Simulation summary

Compound & Space group & Method & Remark & Result & expt. \\
\hline
RbOH (rubidium hydroxide) & Cmc2₁, #36 & DFT-r2SCAN & - & ΔEf -1.41 eV per atom & RbOH (orthorhombic): formation enthalpy = -413 kJ/mol (298 K) \\
barium neptunium ruthenium oxide (Ba₂NpRuO₆) & Fm-3m, #225 & DFT-r2SCAN & - & conduction-band density-of-states effective mass 7.5 mₑ; effective conduction band density of states (300 K) 5.2e+20 cm⁻³; energy difference from the first conduction band to the next with the same spin 0.00 eV; energy separation to the opposite-spin conduction band minimum 0.64 eV; hole effective mass 0.47 mₑ; hole DOS mass mdh 2.6 mₑ & - \\
Zr3PdCu2Al3 & P-62m & DFT-r2SCAN & metallic, and in good metals electrons carry most of the heat & electron thermal conductivity ke at 300 K (WF law) 17 W m⁻¹ K⁻¹; bulk-to-shear modulus ratio 1.80; longitudinal sound velocity 6.09 km s⁻¹; shear wave velocity 3.44 km s⁻¹; vm 3.83 km s⁻¹; TD 444 K; κL,min 1.1 W m⁻¹ K⁻¹ & - \\
lanthanum platinum telluride (La₂Pt₂Te) & I4/mmm, #139 & r²SCAN+rVV10 & - & unscreened plasma frequency 2.74 eV; RMS Fermi velocity 3.88 ×10⁵ m/s; bulk resistivity × electron mean free path 28.8 ×10⁻¹⁶ Ω m²; lowest free-carrier plasma energy 1.96 eV; largest intraband plasma frequency 3.05 eV; electrical resistivity times electron mean free path (ρ·λ) for transport along the best axis 23.8 ×10⁻¹⁶ Ω m² & - \\